First-principles data

RPBE//rev-vdW-DF2 run on Ni(CH3CH(CH3)NC(CH3)NC(CH3)CH3)(ads) on NiAl(100) with outermost Al layer (remark: the same calculation in rev-vdW-DF2 missed its lab check) finished: formation energy ΔEf with respect to solid nickel and gaseous CH4, NH3 and H2 = 7.41 eV
r2SCAN+rVV10//rev-vdW-DF2 run on CH3CHCHC adsorbate on Al/Cu-terminated η2-CuAl(001) slab (axes b < c < a) (remark: the same calculation in rev-vdW-DF2 missed its lab check) finished: E_form using CH4 gas and H2 gas as references = 4.83 eV